Simulation summary

compound; space group; system; theory; remark; defect formation enthalpy ΔHf [eV]
Pd5Au2Al; No. 139; neutral point defect V_{Al}, 32-atom supercell, elemental reference states; vdW-DF; doubtful: it includes the strain energy of another functional's geometry; 3.5
Cd3Zn3SSe5; No. 1; neutral point defect S_{i}, 24-atom supercell, elemental reference states; MS2; doubtful: it includes the strain energy of another functional's geometry; 1.3
InGa3P2As2; Pmm2; neutral As vacancy (next to 4 Ga), 32-atom cell, from the pure elements; AM05; doubtful: it includes the strain energy of another functional's geometry; 3.3
NbVB; No. 139; neutral point defect Vac_{B}, 30-atom supercell, elemental reference states; PBEsol; -; 3.4
Pt2CuZn; R-3m; neutral Cu vacancy, 36-atom cell, from the pure elements; PBEsol; doubtful: it relaxed to a cell whose proportions differ from the given one's by over 8%; 1.1
Mg2ZnBN3; P63/mmc; neutral B vacancy, 42-atom cell, from the pure elements; r2SCAN; -; 5.9
CsMgBr3 (cesium magnesium tribromide); No. 194; neutral point defect Br_{i}, 30-atom supercell, elemental reference states; r2SCAN+D3(BJ); doubtful: it includes the strain energy of another functional's geometry; 1.1
NbWMo2Si8; P4/mmm; neutral Nb vacancy, 48-atom cell, from the pure elements; PET-MAD-S 1.6 (machine-learned potential); -; 4.7
Rb2MgCdF6; P4/mmm; neutral Cd vacancy, 40-atom cell, from the pure elements; LDA; doubtful: it includes the strain energy of another functional's geometry; 7.8
SnSi2As4; No. 111; neutral point defect V_{As}, 28-atom supercell, elemental reference states; HSE06; doubtful: it includes the strain energy of another functional's geometry; 1.7
Sr3YPd8; No. 8; neutral point defect V_{Sr} (next to 12 Pd, 3 Sr and 1 Y), 36-atom supercell, elemental reference states; r2SCAN; -; 0.9
SrY3In4; No. 123; neutral point defect V_{Sr}, 32-atom supercell, elemental reference states; r2SCAN+SOC; -; 1.4